Simulation summary

Y2Au6Zn (P-3m1) was studied in DFT-r2SCAN, where its mean Bader basin volume V<sub>Bader</sub> of Y equals 15.0 Å^3, its mean Bader basin volume V<sub>Bader</sub> of Au equals 23.0 Å^3 and its mean Bader basin volume V<sub>Bader</sub> of Zn equals 11.8 Å^3.
RhCrV<sub>3</sub> (C2/m) was studied in DFT-r2SCAN, where its mean Bader basin volume V<sub>Bader</sub> of V equals 11.3 Å^3, its mean Bader basin volume V<sub>Bader</sub> of Cr equals 13.3 Å^3 and its mean Bader basin volume V<sub>Bader</sub> of Rh equals 18.3 Å^3.